First-principles data

gallium orthoborate(11-23) surface (space group P6₃22, No. 182) by r2SCAN → E_surf 1.1 J m⁻²
Ta₆Ga₂Ge₉As (space group C2, No. 5) by r2SCAN → bulk elastic modulus 163 GPa